r2SCAN + SOC gives holes in AgGaTeSe (Cc) (remark: The undoped crystal's own electrons and holes change the coefficient by 10 μV/K or more up to 10¹⁸ per cm³ at 900 K, and the second set's often at heavier doping and lower temperature too. Those values hang on the gap, and on giving electrons and holes the same relaxation time. r2SCAN usually makes a gap too narrow. HSE06 gives these bands a gap of 1.20 eV) an absolute Seebeck coefficient S(T = 900 K) at doping level N = 1e+18 cm⁻³ of 408 μV K⁻¹, an absolute Seebeck coefficient S(T = 900 K) at doping level N = 1e+19 cm⁻³ of 435 μV K⁻¹, an absolute Seebeck coefficient S(T = 900 K) at doping level N = 1e+20 cm⁻³ of 257 μV K⁻¹ and an absolute Seebeck coefficient S(T = 900 K) at doping level N = 1e+21 cm⁻³ of 118 μV K⁻¹.

HSE06 + SOC predicts that n-type carriers in orthorhombic perovskite KCaF₃ has an absolute Seebeck coefficient S(T = 900 K) at doping level N = 1e+18 cm⁻³ of -562 μV K⁻¹, an absolute Seebeck coefficient S(T = 900 K) at doping level N = 1e+19 cm⁻³ of -365 μV K⁻¹ and an absolute Seebeck coefficient S(T = 900 K) at doping level N = 1e+20 cm⁻³ of -178 μV K⁻¹.

r2SCAN + SOC predicts that positive charge carriers (holes) in antiperovskite Sm₃TlC (remark: The undoped crystal's own electrons and holes change the coefficient by 10 μV/K or more up to 10²⁰ per cm³ at 300 K, up to 10²¹ at 600 K and up to 10²¹ at 900 K, and the second set's often at heavier doping and lower temperature too. Those values hang on the overlap, and on giving electrons and holes the same relaxation time. r2SCAN can close a real gap. In the DFT code and without spin-orbit coupling, HSE06 gives these bands no gap) has an absolute Seebeck coefficient S(T = 900 K) at doping level N = 1e+18 cm⁻³ of 10 μV K⁻¹, an absolute Seebeck coefficient S(T = 900 K) at doping level N = 1e+19 cm⁻³ of 10 μV K⁻¹, an absolute Seebeck coefficient S(T = 900 K) at doping level N = 1e+20 cm⁻³ of 18 μV K⁻¹ and an absolute Seebeck coefficient S(T = 900 K) at doping level N = 1e+21 cm⁻³ of 73 μV K⁻¹.

HSE06 + SOC gives n-type carriers in CuSe₂Cl (P2₁/c) an absolute Seebeck coefficient S(T = 900 K) at doping level N = 1e+18 cm⁻³ of -668 μV K⁻¹, an absolute Seebeck coefficient S(T = 900 K) at doping level N = 1e+19 cm⁻³ of -471 μV K⁻¹, an absolute Seebeck coefficient S(T = 900 K) at doping level N = 1e+20 cm⁻³ of -279 μV K⁻¹ and an absolute Seebeck coefficient S(T = 900 K) at doping level N = 1e+21 cm⁻³ of -118 μV K⁻¹.

r2SCAN + SOC predicts that n-type carriers in CaCdPb (P6̄2m) (remark: The undoped crystal's own electrons and holes change the coefficient by 10 μV/K or more up to 10²¹ per cm³ at 300 K, up to 10²¹ at 600 K and up to 10²¹ at 900 K, and the second set's often at heavier doping and lower temperature too. Those values hang on the overlap, and on giving electrons and holes the same relaxation time. r2SCAN can close a real gap. HSE06 gives these bands no gap) has an absolute Seebeck coefficient S(T = 900 K) at doping level N = 1e+18 cm⁻³ of -59 μV K⁻¹, an absolute Seebeck coefficient S(T = 900 K) at doping level N = 1e+19 cm⁻³ of -59 μV K⁻¹, an absolute Seebeck coefficient S(T = 900 K) at doping level N = 1e+20 cm⁻³ of -58 μV K⁻¹ and an absolute Seebeck coefficient S(T = 900 K) at doping level N = 1e+21 cm⁻³ of -39 μV K⁻¹.

r2SCAN + SOC predicts that holes in ScSbTe3 (Pnma) (remark: The undoped crystal's own electrons and holes change the coefficient by 10 μV/K or more up to 10¹⁸ per cm³ at 600 K and up to 10¹⁹ at 900 K, and the second set's often at heavier doping and lower temperature too. Those values hang on the gap, and on giving electrons and holes the same relaxation time. r2SCAN usually makes a gap too narrow. HSE06 gives these bands a gap of 0.95 eV) has an absolute Seebeck coefficient S(T = 900 K) at doping level N = 1e+18 cm⁻³ of 73 μV K⁻¹, an absolute Seebeck coefficient S(T = 900 K) at doping level N = 1e+19 cm⁻³ of 398 μV K⁻¹, an absolute Seebeck coefficient S(T = 900 K) at doping level N = 1e+20 cm⁻³ of 267 μV K⁻¹ and an absolute Seebeck coefficient S(T = 900 K) at doping level N = 1e+21 cm⁻³ of 94 μV K⁻¹.

HSE06 + SOC predicts that n-type carriers in Ca₃P₃N₇ (P2/c) has an absolute Seebeck coefficient S(T = 900 K) at doping level N = 1e+18 cm⁻³ of -748 μV K⁻¹, an absolute Seebeck coefficient S(T = 900 K) at doping level N = 1e+19 cm⁻³ of -549 μV K⁻¹, an absolute Seebeck coefficient S(T = 900 K) at doping level N = 1e+20 cm⁻³ of -353 μV K⁻¹ and an absolute Seebeck coefficient S(T = 900 K) at doping level N = 1e+21 cm⁻³ of -166 μV K⁻¹.

r2SCAN + SOC predicts that n-type carriers in Rb₂PbCr₂O₈ (R3̄m) has an absolute Seebeck coefficient S(T = 900 K) at doping level N = 1e+18 cm⁻³ of -714 μV K⁻¹, an absolute Seebeck coefficient S(T = 900 K) at doping level N = 1e+19 cm⁻³ of -516 μV K⁻¹, an absolute Seebeck coefficient S(T = 900 K) at doping level N = 1e+20 cm⁻³ of -318 μV K⁻¹ and an absolute Seebeck coefficient S(T = 900 K) at doping level N = 1e+21 cm⁻³ of -132 μV K⁻¹.

r2SCAN + SOC gives holes in LiBaGe2 (Pnma) (remark: The undoped crystal's own electrons and holes change the coefficient by 10 μV/K or more up to 10²¹ per cm³ at 300 K, up to 10²¹ at 600 K and up to 10²¹ at 900 K, and the second set's often at heavier doping and lower temperature too. Those values hang on the overlap, and on giving electrons and holes the same relaxation time. r2SCAN can close a real gap. HSE06 gives these bands no gap) an absolute Seebeck coefficient S(T = 900 K) at doping level N = 1e+18 cm⁻³ of 4 μV K⁻¹, an absolute Seebeck coefficient S(T = 900 K) at doping level N = 1e+19 cm⁻³ of 4 μV K⁻¹, an absolute Seebeck coefficient S(T = 900 K) at doping level N = 1e+20 cm⁻³ of 4 μV K⁻¹ and an absolute Seebeck coefficient S(T = 900 K) at doping level N = 1e+21 cm⁻³ of 2 μV K⁻¹.

r2SCAN + SOC predicts that electrons in LaIrO3 (Pnma) (remark: The undoped crystal's own electrons and holes change the coefficient by 10 μV/K or more up to 10¹⁹ per cm³ at 900 K, and the second set's often at heavier doping and lower temperature too. Those values hang on the gap, and on giving electrons and holes the same relaxation time. r2SCAN usually makes a gap too narrow. HSE06 gives these bands a gap of 2.16 eV) has an absolute Seebeck coefficient S(T = 900 K) at doping level N = 1e+18 cm⁻³ of -409 μV K⁻¹, an absolute Seebeck coefficient S(T = 900 K) at doping level N = 1e+19 cm⁻³ of -632 μV K⁻¹, an absolute Seebeck coefficient S(T = 900 K) at doping level N = 1e+20 cm⁻³ of -452 μV K⁻¹ and an absolute Seebeck coefficient S(T = 900 K) at doping level N = 1e+21 cm⁻³ of -259 μV K⁻¹.

r2SCAN + SOC gives holes in YBiO4 (P2/c) (remark: The undoped crystal's own electrons and holes change the coefficient by 10 μV/K or more up to 10¹⁸ per cm³ at 900 K, and the second set's often at heavier doping and lower temperature too. Those values hang on the gap, and on giving electrons and holes the same relaxation time. r2SCAN usually makes a gap too narrow. HSE06 gives these bands a gap of 2.20 eV) an absolute Seebeck coefficient S(T = 900 K) at doping level N = 1e+18 cm⁻³ of 638 μV K⁻¹, an absolute Seebeck coefficient S(T = 900 K) at doping level N = 1e+19 cm⁻³ of 615 μV K⁻¹, an absolute Seebeck coefficient S(T = 900 K) at doping level N = 1e+20 cm⁻³ of 420 μV K⁻¹ and an absolute Seebeck coefficient S(T = 900 K) at doping level N = 1e+21 cm⁻³ of 231 μV K⁻¹.

HSE06 + SOC predicts that n-type carriers in CaBi₂F₁₂ (P1̄) has an absolute Seebeck coefficient S(T = 900 K) at doping level N = 1e+18 cm⁻³ of -649 μV K⁻¹, an absolute Seebeck coefficient S(T = 900 K) at doping level N = 1e+19 cm⁻³ of -451 μV K⁻¹, an absolute Seebeck coefficient S(T = 900 K) at doping level N = 1e+20 cm⁻³ of -256 μV K⁻¹ and an absolute Seebeck coefficient S(T = 900 K) at doping level N = 1e+21 cm⁻³ of -83 μV K⁻¹.

r2SCAN + SOC gives n-type carriers in Rb₂O₂H₂SeCl₄ (Cmc2₁) an absolute Seebeck coefficient S(T = 900 K) at doping level N = 1e+18 cm⁻³ of -740 μV K⁻¹, an absolute Seebeck coefficient S(T = 900 K) at doping level N = 1e+19 cm⁻³ of -541 μV K⁻¹, an absolute Seebeck coefficient S(T = 900 K) at doping level N = 1e+20 cm⁻³ of -343 μV K⁻¹ and an absolute Seebeck coefficient S(T = 900 K) at doping level N = 1e+21 cm⁻³ of -142 μV K⁻¹.

r2SCAN + SOC gives n-type carriers in BaZnOTe (P6₃mc) an absolute Seebeck coefficient S(T = 900 K) at doping level N = 1e+18 cm⁻³ of -570 μV K⁻¹, an absolute Seebeck coefficient S(T = 900 K) at doping level N = 1e+19 cm⁻³ of -376 μV K⁻¹, an absolute Seebeck coefficient S(T = 900 K) at doping level N = 1e+20 cm⁻³ of -208 μV K⁻¹ and an absolute Seebeck coefficient S(T = 900 K) at doping level N = 1e+21 cm⁻³ of -103 μV K⁻¹.

HSE06 + SOC gives positive charge carriers (holes) in CsH₂PO₂ (Pnma) (remark: The holes are so heavy that they may hop rather than move in bands, which the calculation assumes) an absolute Seebeck coefficient S(T = 900 K) at doping level N = 1e+18 cm⁻³ of 822 μV K⁻¹, an absolute Seebeck coefficient S(T = 900 K) at doping level N = 1e+19 cm⁻³ of 624 μV K⁻¹, an absolute Seebeck coefficient S(T = 900 K) at doping level N = 1e+20 cm⁻³ of 425 μV K⁻¹ and an absolute Seebeck coefficient S(T = 900 K) at doping level N = 1e+21 cm⁻³ of 225 μV K⁻¹.

r2SCAN + SOC predicts that n-type carriers in CdGaSbSe (R3m) (remark: The undoped crystal's own electrons and holes change the coefficient by 10 μV/K or more up to 10¹⁸ per cm³ at 900 K, and the second set's often at heavier doping and lower temperature too. Those values hang on the gap, and on giving electrons and holes the same relaxation time. r2SCAN usually makes a gap too narrow. HSE06 gives these bands a gap of 0.74 eV) has an absolute Seebeck coefficient S(T = 900 K) at doping level N = 1e+18 cm⁻³ of -249 μV K⁻¹, an absolute Seebeck coefficient S(T = 900 K) at doping level N = 1e+19 cm⁻³ of -157 μV K⁻¹ and an absolute Seebeck coefficient S(T = 900 K) at doping level N = 1e+20 cm⁻³ of -118 μV K⁻¹.